Computed values

rhombohedral Ag8SeF6 [R-3, no. 148] | r2SCAN+SOC (remark: doubtful: it includes the strain energy of another functional's geometry) | ΔHf: -0.96 eV atom⁻¹
tetragonal Li2Be2PBi [P4mm, no. 99] | PET-OMAD-S (machine-learned potential) | ΔHf: -0.27 eV atom⁻¹
rhombohedral LaIrCuZn [R3m, no. 160] | MACE-MPA-0 (machine-learned potential) | ΔHf: -0.41 eV atom⁻¹
RbLiCdTe2 [I-4m2] | r²SCAN | ΔHf: -1.05 eV atom⁻¹
tetragonal CuTi2As3 [P-4m2, no. 115] | OFR2 | ΔHf: -0.61 eV atom⁻¹
tetragonal ordered In0.6Al0.4P [I-4m2, no. 119] | PBEsol | ΔHf: -0.34 eV atom⁻¹
rhombohedral Zn2HgO3 [R-3m, no. 166] | LDA (remark: doubtful: it includes the strain energy of another functional's geometry) | ΔHf: -1.25 eV atom⁻¹
rhombohedral ordered InP0.6As0.4 [R3m, no. 160] | LDA | ΔHf: -0.21 eV atom⁻¹
SrNi2Si [R-3m] | HSE06 | ΔHf: -0.48 eV atom⁻¹
orthorhombic ordered Zr0.75Ti0.25N [Pmm2, no. 25] | PBEsol | ΔHf: -1.83 eV atom⁻¹
Ni6BSn2 [Fm-3m] | r²SCAN | ΔHf: -0.19 eV atom⁻¹
ZnSnP2 [R3m] | r²SCAN | ΔHf: -0.22 eV atom⁻¹; vs measured: ZnSnP2 (I-42d): formation enthalpy -86.6 kJ/mol, or -0.224 eV/atom
trigonal MgRh3In2 [P-3m1, no. 164] | MACE-MPA-0 (machine-learned potential) | ΔHf: -0.53 eV atom⁻¹
tetragonal BaAuSn3 [I4mm, no. 107] | r²SCAN | ΔHf: -0.56 eV atom⁻¹
monoclinic Ga4NAs3 [Cm, no. 8] | PBEsol | ΔHf: -0.21 eV atom⁻¹
TaNb3Mo4 [Pmmm] | HSE06 | ΔHf: -0.16 eV atom⁻¹
In4Bi [P-3m1] | PBEsol | ΔHf: 0.02 eV atom⁻¹
tetragonal Cd3SSe2 [I-4m2, no. 119] | LAK (remark: doubtful: it includes the strain energy of another functional's geometry) | ΔHf: -0.85 eV atom⁻¹
CaAuIn2 [Cmcm] | optB88-vdW (remark: doubtful: it includes the strain energy of another functional's geometry) | ΔHf: -0.56 eV atom⁻¹
rhombohedral CdSnTe2 [R-3m, no. 166] | LDA | ΔHf: -0.26 eV atom⁻¹
monoclinic ordered InSb0.25P0.75 [Cm, no. 8] | PET-MAD-S 1.6 (machine-learned potential) | ΔHf: -0.29 eV atom⁻¹
tetragonal Ba2MgF6 [I4/mmm, no. 139] | PBEsol+D3(BJ) | ΔHf: -3.80 eV atom⁻¹
tetragonal AgGaSnS4 [I-4, no. 82] | PET-OMAD-S (machine-learned potential) | ΔHf: -0.45 eV atom⁻¹
tetragonal Mn4CoPd [P4/mmm, no. 123] | r²SCAN (remark: doubtful: it relaxed to a cell whose proportions differ from the given one's by over 8%) | ΔHf: -0.12 eV atom⁻¹
tetragonal ordered TaZrGe0.5Si0.5 [P4mm, no. 99] | r²SCAN | ΔHf: -0.30 eV atom⁻¹
BiPTe2I2 [Pm] | N12 (remark: doubtful: it includes the strain energy of another functional's geometry) | ΔHf: -0.12 eV atom⁻¹
BiSbSTeSe [Cm] | r2SCAN+D3(BJ) | ΔHf: -0.32 eV atom⁻¹
hexagonal ZrNbAl [P63/mmc, no. 194] | r²SCAN | ΔHf: -0.36 eV atom⁻¹
brannerite-type CuV2O6 [C2/m, no. 12] | r²SCAN | ΔHf: -2.12 eV atom⁻¹
rhombohedral ordered Mg0.75Zn0.25Se0.5Te0.5 [R3m, no. 160] | rSCAN (remark: doubtful: it includes the strain energy of another functional's geometry) | ΔHf: -1.12 eV atom⁻¹
tetragonal CuGaGe [P4/nmm, no. 129] | PBEsol | ΔHf: -0.02 eV atom⁻¹
trigonal ordered In0.5Al1.5NAs [P3m1, no. 156] | PET-MAD-S 1.6 (machine-learned potential) | ΔHf: -0.51 eV atom⁻¹